1. Sn–Zn–Ge–O glass (23.3 at.% Sn, 9.1 at.% Zn, 4 at.% Ge and 63.6 at.% O): r2SCAN+rVV10 (remark: a learned potential made the glass) vibrational specific heat (harmonic, T = 100 K) 0.171 J g⁻¹ K⁻¹, vibrational specific heat (harmonic, T = 150 K) 0.254 J g⁻¹ K⁻¹, vibrational specific heat (harmonic, T = 200 K) 0.319 J g⁻¹ K⁻¹, vibrational specific heat (harmonic, T = 250 K) 0.368 J g⁻¹ K⁻¹, vibrational specific heat (harmonic, T = 300 K) 0.404 J g⁻¹ K⁻¹, vibrational specific heat (harmonic, T = 400 K) 0.450 J g⁻¹ K⁻¹
2. amorphous Hf46Al26La15Zr13 oxide: r2SCAN+rVV10 (remark: a learned potential made the glass) vibrational specific heat (harmonic, T = 100 K) 0.139 J g⁻¹ K⁻¹, vibrational specific heat (harmonic, T = 150 K) 0.211 J g⁻¹ K⁻¹, vibrational specific heat (harmonic, T = 200 K) 0.269 J g⁻¹ K⁻¹, vibrational specific heat (harmonic, T = 250 K) 0.312 J g⁻¹ K⁻¹, vibrational specific heat (harmonic, T = 300 K) 0.345 J g⁻¹ K⁻¹, vibrational specific heat (harmonic, T = 400 K) 0.386 J g⁻¹ K⁻¹
3. Sn–In–Ga–O glass (20.8 at.% Sn, 8.6 at.% In, 6.5 at.% Ga and 64.2 at.% O): r2SCAN+rVV10 (remark: a learned potential made the glass) vibrational specific heat (harmonic, T = 100 K) 0.163 J g⁻¹ K⁻¹, vibrational specific heat (harmonic, T = 150 K) 0.242 J g⁻¹ K⁻¹, vibrational specific heat (harmonic, T = 200 K) 0.304 J g⁻¹ K⁻¹, vibrational specific heat (harmonic, T = 250 K) 0.350 J g⁻¹ K⁻¹, vibrational specific heat (harmonic, T = 300 K) 0.384 J g⁻¹ K⁻¹, vibrational specific heat (harmonic, T = 400 K) 0.428 J g⁻¹ K⁻¹
4. Zn–Ga–O glass (35.8 at.% Zn, 11.3 at.% Ga and 52.8 at.% O): r2SCAN+rVV10 (remark: a learned potential made the glass) vibrational specific heat (harmonic, T = 500 K) 0.570 J g⁻¹ K⁻¹, vibrational specific heat (harmonic, T = 600 K) 0.586 J g⁻¹ K⁻¹
5. GeAsSe glass (atomic ratio Ge:As:Se = 21:46:33): r2SCAN+rVV10 (remark: a learned potential made the glass) vibrational specific heat (harmonic, T = 500 K) 0.322 J g⁻¹ K⁻¹, vibrational specific heat (harmonic, T = 600 K) 0.324 J g⁻¹ K⁻¹
6. Sn–Zr–Zn–O glass (21.8 at.% Sn, 10.2 at.% Zr, 2 at.% Zn and 66 at.% O): r2SCAN+rVV10 (remark: a learned potential made the glass) vibrational specific heat (harmonic, T = 100 K) 0.162 J g⁻¹ K⁻¹, vibrational specific heat (harmonic, T = 150 K) 0.248 J g⁻¹ K⁻¹, vibrational specific heat (harmonic, T = 200 K) 0.315 J g⁻¹ K⁻¹, vibrational specific heat (harmonic, T = 250 K) 0.365 J g⁻¹ K⁻¹, vibrational specific heat (harmonic, T = 300 K) 0.401 J g⁻¹ K⁻¹, vibrational specific heat (harmonic, T = 400 K) 0.447 J g⁻¹ K⁻¹
7. Hf–Zr–Al–O glass (14.3 at.% Hf, 11.2 at.% Zr, 9.4 at.% Al and 65.1 at.% O): r2SCAN+rVV10 (remark: a learned potential made the glass) vibrational specific heat (harmonic, T = 500 K) 0.452 J g⁻¹ K⁻¹, vibrational specific heat (harmonic, T = 600 K) 0.469 J g⁻¹ K⁻¹
8. amorphous Ti55Al27Nb18: r²SCAN (remark: a learned potential made the glass; some cells are partly ordered) vibrational specific heat (harmonic, T = 500 K) 0.479 J g⁻¹ K⁻¹, vibrational specific heat (harmonic, T = 600 K) 0.484 J g⁻¹ K⁻¹
9. amorphous C42Si35H23 at 2.383 g/cm³: r2SCAN+rVV10 (remark: a learned potential made the glass) vibrational specific heat (harmonic, T = 100 K) 0.176 J g⁻¹ K⁻¹, vibrational specific heat (harmonic, T = 150 K) 0.353 J g⁻¹ K⁻¹, vibrational specific heat (harmonic, T = 200 K) 0.528 J g⁻¹ K⁻¹, vibrational specific heat (harmonic, T = 250 K) 0.688 J g⁻¹ K⁻¹, vibrational specific heat (harmonic, T = 300 K) 0.824 J g⁻¹ K⁻¹, vibrational specific heat (harmonic, T = 400 K) 1.03 J g⁻¹ K⁻¹
10. glassy FeZrBP (atomic ratio Fe:Zr:B:P = 55:8:19:18): r²SCAN (remark: a learned potential made the glass) vibrational specific heat (harmonic, T = 100 K) 0.233 J g⁻¹ K⁻¹, vibrational specific heat (harmonic, T = 150 K) 0.333 J g⁻¹ K⁻¹, vibrational specific heat (harmonic, T = 200 K) 0.395 J g⁻¹ K⁻¹, vibrational specific heat (harmonic, T = 250 K) 0.435 J g⁻¹ K⁻¹, vibrational specific heat (harmonic, T = 300 K) 0.461 J g⁻¹ K⁻¹, vibrational specific heat (harmonic, T = 400 K) 0.492 J g⁻¹ K⁻¹
11. Zn–Ge–W–O glass (29.2 at.% Zn, 6.2 at.% Ge, 5.8 at.% W and 58.8 at.% O): r2SCAN+rVV10 (remark: a learned potential made the glass) vibrational specific heat (harmonic, T = 500 K) 0.511 J g⁻¹ K⁻¹, vibrational specific heat (harmonic, T = 600 K) 0.527 J g⁻¹ K⁻¹
12. GeSiTe glass (atomic ratio Ge:Si:Te = 36:27:37): r2SCAN+rVV10 (remark: a learned potential made the glass) vibrational specific heat (harmonic, T = 100 K) 0.194 J g⁻¹ K⁻¹, vibrational specific heat (harmonic, T = 150 K) 0.236 J g⁻¹ K⁻¹, vibrational specific heat (harmonic, T = 200 K) 0.261 J g⁻¹ K⁻¹, vibrational specific heat (harmonic, T = 250 K) 0.275 J g⁻¹ K⁻¹, vibrational specific heat (harmonic, T = 300 K) 0.284 J g⁻¹ K⁻¹, vibrational specific heat (harmonic, T = 400 K) 0.294 J g⁻¹ K⁻¹